Computed values

Formula & Symmetry & Functional & Wavelength of the dip in reflectivity [nm] & Reflectance R(λ$_{dip}$) [%] \\
\hline
IrMnRh$_2$ & P4/mmm, #123 & r²SCAN & 420 & 67 \\
CuGaIrMn & F$\bar{4}$3m, #216 & r²SCAN & 700 & 53 \\
AsMgNi & R$\bar{3}$m, #166 & r²SCAN & 520 & 31 \\
Ge$_4$La$_3$Rh$_4$ & I$\bar{4}$3m, #217 & r²SCAN & 390 & 45 \\